Calculated properties

Compound	Space group	Theory	Remark	Formation energy [eV atom⁻¹]
CrMo2Pt6Zn3	Cmmm	SevenNet-l3i5 (machine-learned potential)	not the ground state	-0.38
MgLuPt2Al2	P-3m1	PBEsol	-	-0.94